Simulation summary

crystal & system & functional & remark & E(+2/+1) − Ev, orthorhombic HfO₂ [eV] \\
\hline
interface-adjacent O vacancy for o-HfO₂(100) on a-SiO₂ & 0.7 Å into the orthorhombic HfO2 from interface 1, at a site bonded to 2 Hf & HISS & one site in one model; a lower state of another sort isn't counted; the same calculation in HSE06 missed its lab check & 5.06 \\
interface-adjacent O vacancy for o-HfO₂(100) on a-Al₂O₃ & 3.9 Å into the amorphous Al2O3 from interface 2, at a site bonded to 3 Al & HISS & one site in one model; a metastable level in HSE06; a nearby site is lower; a lower state of another sort isn't counted; includes a wider rearrangement of the stack; not converged with the cell's size; a lower structure may be missing; the same calculation in HSE06 missed its lab check & 5.41 \\